(100)-oriented orthorhombic IrSbTe surface in Pca21, 9.6 Å thick / HSE06@PBE (remark: doubtful: the step to a band edge, which was taken from another method's bands, may not hold here) / calculated VBM–CBM gap 0.51 eV
monoclinic W2SSe3 in P21/m, free-standing 2D crystal, 2L / HSE06@PBE / calculated VBM–CBM gap 1.80 eV
(010)-oriented orthorhombic MgCdZn2O4 surface in Amm2, 8.0 Å thick / revTPSS / calculated VBM–CBM gap 0.00 eV
WMoTe4 in Pmma, sheet, 1 layer / vdW-DF / calculated VBM–CBM gap 0.88 eV
trigonal InAlPAs in P3m1 / HSE06@PBE / calculated VBM–CBM gap 1.30 eV
α-quartz SiO2 in P3121, (0001) surface, 9.2 Å film / HSE03 / calculated VBM–CBM gap 4.93 eV; vs observed: bulk SiO2 (quartz, P3121): band gap = 9.0 eV (approximate)
Al4P3Sb in Pmm2 / PBEsol0 / calculated VBM–CBM gap 1.86 eV
ScLuO3, slab model of the (001) surface, film thickness ~12 Å, plane indexed on the ordered lattice / revTPSS / calculated VBM–CBM gap 4.05 eV
BaSi, slab model of the (100) surface, roughly 8 Å in thickness, outermost Ba sites occupied by Ca / DFT-PBE / calculated VBM–CBM gap 0.00 eV
rhombohedral GaAlAsSb in R3m / HSE06@PBE / calculated VBM–CBM gap 0.82 eV
In2PAs in R3m, (11-20) surface, 8.5 Å film / DFT (LDA) / calculated VBM–CBM gap 1.12 eV
monoclinic TeSe5 in C2 / r2SCAN+D3(BJ) / calculated VBM–CBM gap 0.90 eV
PtInGa in F-43m / WC / calculated VBM–CBM gap 0.00 eV
tetragonal ScAlN2 in P4/mmm / HSEsol / calculated VBM–CBM gap 1.72 eV
Mg2HfSnO6 in R3 / HSE03 / calculated VBM–CBM gap 5.36 eV
monoclinic HfZrTiN3 in C2 / DFT-PBE / calculated VBM–CBM gap 0.00 eV
(10-10)-oriented trigonal Mg3Cd3S3Te2Se surface in P31m, 19.5 Å thick / DFT-PBE / calculated VBM–CBM gap 1.50 eV
TiSi, slab model of the (010) surface, roughly 12 Å in thickness, outermost Ti sites occupied by Zr / PW91 / calculated VBM–CBM gap 0.00 eV
(010)-oriented orthorhombic W2SiGe3 surface in Amm2, 9.4 Å thick / DFT-PBE / calculated VBM–CBM gap 0.00 eV
rhombohedral BiI3 in R-3 / DFT (LDA) / calculated VBM–CBM gap 2.22 eV; vs observed: band gap = 1.7 eV
WMoSeS3 in P3m1 / HSE06@PBE / calculated VBM–CBM gap 1.33 eV
orthorhombic Si2CO6 in C222 / GW (G₀W₀@PBEsol) / calculated VBM–CBM gap 8.85 eV
hexagonal InGaSSe in P63mc, free-standing 2D crystal, 4L / HSE06@PBE / calculated VBM–CBM gap 1.50 eV
orthorhombic Pb4Hf2TiSnO12 in Imm2 / SCAN / calculated VBM–CBM gap 2.70 eV
tetragonal Y2Pd2Pb in P4/mbm / DFT (LDA) / calculated VBM–CBM gap 0.00 eV
monoclinic Cd4HfSnO8 in P2/m / HSE06@PBE / calculated VBM–CBM gap 2.22 eV
Sc2GaN3 in P-3m1 / LAK / calculated VBM–CBM gap 1.42 eV
TiSe, slab model of the (100) surface, roughly 10 Å in thickness, outermost Se sites occupied by B / DFT-PBEsol / calculated VBM–CBM gap 0.00 eV
tetragonal In3P2As in I-4m2 / PBE+D3(BJ) (remark: doubtful: the gap is so narrow that the bands may be crossed or inverted) / calculated VBM–CBM gap 0.11 eV
tetragonal Si5C4Ge in I-4 / hybrid DFT (HSE06) / calculated VBM–CBM gap 1.61 eV
rhombohedral Sc2Se2Te in R-3m / hybrid DFT (HSE06) / calculated VBM–CBM gap 1.80 eV
SnBiSbTe4 in R3m / hybrid DFT (HSE06) / calculated VBM–CBM gap 0.49 eV